DFT results

When PbBeS2 (space group No. 166) is calculated with PBEsol, the volume is 18.1 Å^3/atom.